(11-20)-oriented BaZn2Al surface in R3m, film 6.5 angstroms in thickness
functional: vdW-DF-cx
electron work function: 2.72 eV

(100)-oriented PtNi8 surface in I4/mmm, film 3.7 angstroms in thickness
functional: PBEsol
electron work function: 4.56 eV